Calculated properties

At the RPBE level, monoclinic ZnSn2MgTe4 (Pm) (at 3 GPa) shows a computed band gap of 0.7 eV.
At the rSCAN level, monoclinic ordered Sn0.125Ge0.125Si0.75 (Pm) (uniaxial strain ε = +0.75% along [010]) shows a computed band gap of 0.4 eV.
At the HSE06@PBE level, trigonal AlIn5P4As2 (P3m1) shows a computed band gap of 1.1 eV.
According to HSE06@PBE, trigonal B6P5N (P31m) has a computed band gap of 1.7 eV.
At the GW (G₀W₀@PBE) level, rhombohedral NbKO3 (at 6 GPa) shows a computed band gap of 3.1 eV.
According to optB88-vdW, hexagonal MoTiS4 (P-6m2) (uniaxial strain ε = -1.5% along [1-100]) has a computed band gap of 0.0 eV.
At the GGA-PBE level, orthorhombic NiRu3 (Immm) (same cell size and shape as Ru3Al) shows a computed band gap of 0.0 eV.
At the HSE06@PBE level, trigonal GaIn2P3 (P3m1) shows a computed band gap of 1.1 eV.